Computed values

Calculations on a neutral S vacancy defect (next to 3 Mg and 3 Y) in MgY2S3 (P-3m1, trigonal) (pure-element reservoirs, 24-atom supercell) with HSE (remark: doubtful: it includes the strain energy of another functional's geometry) yield a formation energy of 4.40 eV.

Calculations on the (100) surface of In2Al3N5 (C2) (14.6 Å film) with r²SCAN yield a computed smallest direct gap of 0.955 eV.

Calculations on a 2D slab of AsSeCl (C2/m, monoclinic) (3-layer-thick film) with HSE06+D3 yield an electron affinity of 4.69 eV.

With r²SCAN, we obtain for the (10-10) surface of K2AlF6 (P-3m1, trigonal) (9.7 Å thin film) (remark: doubtful: a missing or small moment may come from starting with too little spin, or none) a density of states within about 0.2 eV of the Fermi level of 1.475 states/eV per atom.